First-principles data

When anti-CdCl2-type Cs2O is calculated with HSE06, the calculated largest eigenvalue gap in the neighborhood of the Fermi level is 1.956 eV and the calculated energy separation between the highest filled and lowest empty states is 1.956 eV. Measurements on it find a band gap of 2.0 eV (n-type).
When Na4NpO5 (space group I4/m) is calculated with PBEsol, the largest local spin magnetic moment μ_spin is 0.921 μB.